Calculated properties

interstitial hydrogen in low-density amorphous InGaZnO4 (5.53 g/cm³), average over samples | HSE06 (relaxed in HSE06) + transition-state theory with r²SCAN prefactors (remark: a learned potential made the glass; the activation energy is too high, to judge by measurements) | log10 of the defect diffusion coefficient in cm²/s for charge state +1 at 100 °C -19.1 | log10 of the defect diffusion coefficient in cm²/s for charge state +1 at 200 °C -15.4 | log10 of the defect diffusion coefficient in cm²/s for charge state +1 at 300 °C -13.0 | log10 of the defect diffusion coefficient in cm²/s for charge state +1 at 400 °C -11.3
I_Nb in NbSi2(10-12) (Si-terminated, site depth 4.1 Å), I displaced from the lattice site after relaxation | rev-vdW-DF2 (remark: a host atom moved far off its site) | vertical offset of I above the highest atoms of the clean substrate -3.26 Å | off-centre displacement of the iodine atom 0.99 Å | closest iodine–silicon contact distance 2.65 Å | closest iodine–niobium contact distance 2.80 Å | net charge on iodine (Bader partitioning) -0.36 e | maximum host-atom displacement 1.34 Å
bare Mo(110) surface, bis(cyclopentadienyl)ruthenium adsorbed, A = 1.12 nm², P = 10 Pa | transition-state theory on r²SCAN+rVV10 (remark: crowded by its periodic images; the adsorbed molecule has a nearly broken bond) | log10 of the equilibrium fractional coverage by the intact molecule at 250 °C, ignoring reactions 0.0
CH2CH* → CH2* + CH* on Ru/Si-terminated RuSi(110) with the CsCl structure | harmonic transition-state theory on r²SCAN+rVV10//rev-vdW-DF2 (remark: the same calculation in rev-vdW-DF2 missed its lab check on barriers) | log10 of the rate constant of the forward reaction in s⁻¹ at 200 °C -4.0 | log10 of the rate constant of the forward reaction in s⁻¹ at 300 °C -1.0 | log10 of the rate constant of the forward reaction in s⁻¹ at 400 °C 1.1 | log10 of the reverse reaction rate per site in s⁻¹ at unit coverages and 300 °C 6.4
amorphous multicomponent oxide with In, Ga and Zn cations in a mole ratio of 1:3:6, O atom (bonded to 1 Ga and 3 Zn at 1.87 to 2.11 Å), pristine structure from quench run 4 | LAK on r²SCAN geometries (remark: such values missed their lab check; a learned potential made the glass) | ¹⁷O NMR quadrupolar coupling parameter C_Q -3.07 MHz
CH3CH2OH* → CH3CHOH* + H* on EtCp-precovered Ru(0001) (1.9 EtCp/nm²), surface cell area 1.59 nm² | optB88-vdW//rev-vdW-DF2 (remark: not checked against measurements) | reaction energy E_rxn, non-interacting separate adsorbates -0.09 eV
clean (110) surface of GaAs, neutral Al atom on Ga's site, 1.35 nm² surface cell | RPBE//r²SCAN+rVV10 (remark: r2SCAN+rVV10 missed its lab check) | segregation energy from the 6th layer to the outermost layer, negative when segregation is favoured 0.25 eV | ΔE_seg from layer 6 to layer 2, negative when the atom prefers layer 2 -0.02 eV | total-energy difference E_3rd layer − E_6th layer 0.00 eV | segregation energy from the sixth to the fourth atomic layer, negative if favourable 0.00 eV
otherwise H-passivated Si(001)-(2×1) surface, band of the symmetric Si-H stretch of SiH2 bonded to Cl and Sn (one mode per cell) at the reacting site after the step SiH2Cl2(g) → SiH2Cl* + Cl* (at the two atoms of one dimer (bare Si and bare Sn)), cell area 2.4 nm² | GGA-PBEsol (remark: not checked against measurements; the product may have lower forms) | infrared band strength per cell for out-of-plane polarisation 8.3 km/mol
bare W(110) surface, reaction MoCl5 → MoCl4* + Cl* at a full inhibitor layer of butyltrihydroxysilane (bound by Si(nBu)(OH)3 → SiC4H11O3* + ½ H2; 5.4 per nm²), 1.48 nm² supercell | r²SCAN+rVV10 (remark: not checked against measurements; from a constrained structure, not a true saddle; the inhibitors move aside, over an unknown barrier) | ΔE‡ relative to the separated reactants 3.50 eV | increase in TS energy caused by the inhibitor, relative to the uninhibited surface, each at its best site 10.26 eV
HfZrO4 (Pc), La on Hf's site, polar orthorhombic phase, Hf and Zr in alternate (001) planes, charge +1, spin 1, about C1 symmetry | HSE (remark: a lower, rearranged state exists; the defect's images may have set the spin's place) | integrated spin density summed over all Hf sites -0.04 electrons | integrated spin density summed over all La sites 0.04 electrons | integrated spin density summed over all O sites 2.02 electrons | integrated spin density summed over all Zr sites -0.02 electrons
amorphous SiO2 surface with an OH density of 4.1 nm⁻², benzotriazole adsorbed, A = 1.45 nm², P = 10 Pa | transition-state theory on HSE06-D3(BJ)//r²SCAN+rVV10 (remark: not checked against measurements; one patch of a glass that a learned potential made; the slab has a lower form) | log10 of the equilibrium fractional coverage by the intact molecule at 250 °C, ignoring reactions -0.6
freestanding (001)-oriented monoclinic ZrO2 (P21/c) thin film with a thickness of 6 cation layers, pristine surfaces, ε_biaxial = +1.5% | one-shot HSE06 on r²SCAN+rVV10 orbitals and geometries (remark: not checked against measurements; the k-mesh can miss a band edge) | ionisation potential averaged over the two faces 7.96 eV | Eea averaged over the two sides 2.83 eV | calculated bandgap energy (counting any surface states) 5.13 eV